DFT results

Q: What does PET-OMat-S (machine-learned potential) give for Ru2Co2Zn2SiGe [P-4m2] (+6.75% shear strain between [100] and [001])?
A: The ΔE vs. the undeformed cell is 14.29 meV/atom and the shear stress is 5.527 GPa.